{"formula": "bilayer of α-In2Se3 (fourfold side up) on α-In2Se3 (fourfold side down) midway between AbBcA BaCcB and AbBcA CbAaC stacking", "case": "sites lettered from the bottom, anions in capitals", "xc": "LDA", "remark": "not checked against measurements; a layer's own planes slip at some shifts, so it may keep its form only by symmetry", "energy difference relative to the AbBcA BaCcB stacking configuration [meV per unit cell]": 25.07, "interlayer distance between facing atomic planes [Å]": 2.949}